formula	space group	theory	result
La2Au4Al3Si	P-4m2	r²SCAN	wavelength (dip in reflectance) 630 nm; reflectance (dip in reflectance) 50 %
Ba6Sr3Ca2 intermetallic	C2/m	r²SCAN	volume 60.3 Å³ per atom
NHS7	Pnma	r2SCAN+rVV10	electron mass (along c) 1.0 m_e; electron mass (along a) 2.4 m_e; electron mass (along b) 3.2 m_e
SrZrTeO6	P312	r2SCAN shifted to the HSE06 gap	refractive index at long wavelengths 1.83; electronic permittivity 3.35; refractive index at 589 nm 1.86; birefringence at long wavelengths 0.099; birefringence at 589 nm 0.108; Abbe number 42
TaMoIr6 intermetallic	P-6m2	r²SCAN	absorption of a small sphere in water (400 to 700 nm) 6.2 μm²/μm³; absorption of a small sphere in water (700 to 1350 nm) 3.4 μm²/μm³
U(HPO3)2	P-3m1	r2SCAN+rVV10 shifted to the HSE06 gap	onset of direct absorption at 1 per μm 3.47 eV; computed onset above band gap 0.10 eV; onset of direct absorption at 10 per μm 6.55 eV; direct absorption at 589 nm 0.00 per μm; efficiency of an ideal solar cell 0.5 μm thick by direct absorption 0.7 %
La3In intermetallic	I4/mmm	r²SCAN	colour CIELAB (L*) 85; colour CIELAB (a*) 0.00; colour CIELAB (b*) 0.00; colour CIELAB (C*) 0.00
calcium carbide (CaC)	C2/m	r2SCAN+rVV10	states at the Fermi level per eV per atom of its element (Ca 3d) 0.54; states at the Fermi level per eV per atom of its element (C 2p) 0.20
Ti2CrGe6	C222	r²SCAN	field gradient Vzz (Ti) 1.21 ×10²¹ V/m²; field gradient's asymmetry (Ti) 0.01; quadrupole coupling size (Ti) 7.20 MHz; highest NQR line (Ti) 1.54 MHz; field gradient Vzz (Cr) -0.55 ×10²¹ V/m²; field gradient's asymmetry (Cr) 0.38
La3Ni2Sn3	Cmcm	r²SCAN	nearest neighbours (Ni–Sn) 2.62 Å; nearest neighbours (La–Sn) 3.21 Å; nearest neighbours (La–Ni) 3.24 Å
C13H12O2	P-1	r2SCAN+rVV10	bulk modulus 13 GPa
palladium bismuth selenide (Pd5Bi2Se2)	C2/m	r²SCAN	states at the Fermi level per eV per atom of its element (Pd 4d) 0.27; states at the Fermi level per eV per atom of its element (Bi 6s) 0.032; states at the Fermi level per eV per atom of its element (Bi 6p) 0.44; states at the Fermi level per eV per atom of its element (Se 4p) 0.43